Within strained cells' stresses (r2SCAN), calcite-type InBO3 [R-3c] is found to have a longitudinal modulus, as AMSET was given it of 278 GPa.